Calculated properties

a-In-Ga-Zn-O (In:Ga:Zn = 4:1:1) containing an O_i defect, site whose q = 0 relaxed structure is a peroxide, In–O distances 2.15 and 2.37 Å to one O and 2.15, 2.28 and 2.38 Å to its partner by DD-PBE0 (remark: a learned potential made the glass; not checked against measurements, and a related check on crystals missed; a single hole may be bound too weakly; one site in one model; includes a lasting rearrangement of the glass) => (0/-) CTL below the CBM 0.85 eV, (-/2-) CTL below the CBM 1.40 eV, (0/-) CTL above the VBM 2.09 eV, (-/2-) CTL above the VBM 1.53 eV
interstitial H in amorphous Sn-Zn-O with an Sn/Zn atomic ratio of 1/1, averaged across sites by DD-PBE0 (remark: a learned potential made the glass; not checked against measurements; some of its traps are shallow in r2SCAN, and may ionise in a larger cell) => (+/-) CTL below the CBM -0.33 eV, E_CBM − ε(+1/-1), with any energy-lowering hop made in each charge state -0.33 eV
substitutional Cl on the O site in amorphous In-Ga-O (In:Ga = 2:1), site: O, original bond lengths: O–Ga 1.87 and 1.89 Å, O–In 2.41 and 2.47 Å by HSE06 (remark: a learned potential made the glass; not checked against measurements; one site in one model; one of its charges may have a lower form; includes a lasting rearrangement of the glass) => (+/-) CTL below the CBM -0.88 eV
a-In-Ga-Zn-O (In:Ga:Zn = 2:1:2) containing an O_i defect, at a site where it rests at charge 0 as a peroxide ion, with O bonded to Zn at 2.10 Å, In at 2.20 Å, In at 2.23 Å, and O bonded to In at 2.30 Å, In at 2.41 Å, In at 2.44 Å by DD-PBE0 (remark: a learned potential made the glass; not checked against measurements, and a related check on crystals missed; one site in one model) => (0/2-) CTL below the CBM 1.28 eV, (0/2-) CTL above the VBM 1.96 eV
substitutional Cl on the O site in amorphous In-Ga-O (In:Ga = 3:1), averaged across sites by HISS (remark: a learned potential made the glass; not checked against measurements; some sites trap no further electrons; some of its traps are shallow in r2SCAN, and may ionise in a larger cell) => (+/-) CTL below the CBM -0.63 eV
interstitial H in amorphous In-Sn oxide (In:Sn = 9:1), 153-atom sample no. 6 by HSE06 (remark: a learned potential made the glass; not checked against measurements; the RPA puts such levels lower in energy) => thermodynamic transition level (+1/-1) below EC (most favorable site per charge state, only hydride configurations at q = -1) -1.57 eV, E_CBM − ε(+1/-1), each charge state in its own ground-state site -1.09 eV
an O vacancy holding one H in amorphous In-La oxide (In:La = 5:1), mean over sites by HISS (remark: a learned potential made the glass; not checked against measurements; some of its traps are shallow in r2SCAN, and may ionise in a larger cell) => (+/-) CTL below the CBM -0.57 eV, E_CBM − ε(+1/-1), with any energy-lowering hop made in each charge state -0.68 eV
vacant O site in amorphous In–Zn oxide (In:Zn = 1:1), number of atoms: 162, sample index: 4 by HISS (remark: a learned potential made the glass; not checked against measurements) => E_CBM − ε(+2/0), each charge state in its own ground-state site -0.05 eV
interstitially incorporated H in amorphous In–Ga–Sn–Zn–O (atomic ratio In:Ga:Sn:Zn = 2:1:1:2), number of atoms: 145, sample index: 2 by r2SCAN (remark: a learned potential made the glass; not checked against measurements; the RPA puts such levels lower in energy; the trap may ionise in a larger cell) => E_CBM − ε(+1/-1), each charge state in its own ground-state site -0.95 eV
a-In-Ga-Sn-O (In:Ga:Sn = 4:1:1) containing an H_i defect, number of atoms: 155, sample index: 5 by HSE06 (remark: a learned potential made the glass; not checked against measurements; the RPA puts such levels lower in energy) => thermodynamic transition level (+1/-1) below EC (most favorable site per charge state, only hydride configurations at q = -1) -1.45 eV, E_CBM − ε(+1/-1), each charge state in its own ground-state site -1.14 eV
h-BN (monolayer, free-standing), defect: Hf_B by dielectric-dependent range-separated hybrid r²SCAN (remark: depends on the cell's size; the electrons may not be bound; the conduction band edge is a weakly bound state; such values missed their lab check) => (0/-) CTL below the CBM 0.60 eV
N on O's site in amorphous In-Ga oxide (In:Ga = 1:5), mean over sites by DD-PBE0 (remark: a learned potential made the glass; not checked against measurements, and a related check on crystals missed; a single hole may be bound too weakly) => (+/0) CTL below the CBM 1.84 eV, (0/-) CTL below the CBM 1.60 eV, (+/0) CTL above the VBM 2.50 eV, (0/-) CTL above the VBM 2.74 eV
a-InGaZnO (In:Ga:Zn = 1:2:1) with one O atom replaced by F, O site, original bond lengths 1.84 Å (Ga), 1.92 Å (Zn), 2.10 Å (In) by DD-PBE0 (remark: a learned potential made the glass; not checked against measurements; one site in one model; one of its charges may have a lower form; includes a lasting rearrangement of the glass) => (+/-) CTL below the CBM -0.21 eV
interstitial H in non-crystalline SnO2, number of atoms: 156, sample index: 1 by HSE06 (remark: a learned potential made the glass; not checked against measurements; the RPA puts such levels lower in energy) => thermodynamic transition level (+1/-1) below EC (most favorable site per charge state, only hydride configurations at q = -1) -1.29 eV, E_CBM − ε(+1/-1), each charge state in its own ground-state site -0.58 eV
interstitial O in amorphous Ga-Zn oxide (Ga:Zn = 5:1), at a site where it rests at charge 0 as a peroxide ion, with O bonded to Ga at 1.92 Å, Ga at 2.02 Å, and O bonded to Zn at 1.99 Å, Ga at 2.05 Å by r2SCAN (remark: a learned potential made the glass; not checked against measurements, and a related check on crystals missed; a single hole may be bound too weakly; one site in one model) => (0/-) CTL below the CBM 1.69 eV, (-/2-) CTL below the CBM 1.59 eV, (0/-) CTL above the VBM 0.55 eV, (-/2-) CTL above the VBM 0.64 eV
a-In-Ga-Zn-O (In:Ga:Zn = 3:1:1) containing an O_i defect, site hosting a peroxo group at defect charge 0, one O having In neighbors at 2.23 and 2.26 Å, its partner In at 2.08 Å and Ga at 2.14 Å by HISS (remark: a learned potential made the glass; not checked against measurements, and a related check on crystals missed; one site in one model; includes a lasting rearrangement of the glass) => (0/2-) CTL below the CBM 0.82 eV